Computed values

Q: What does r2SCAN meta-GGA give for CuGaHg$_{2}$Te$_{4}$ [Cm]?
A: The theoretical density is 6.950 g/cm3, the mean nearest-neighbour distance is 2.654 Å, the unit cell dimension a is 16.54 Å, the lattice parameter b is 4.433 Å, the c is 7.643 Å and the β (conventional cell) is 117.0 degrees.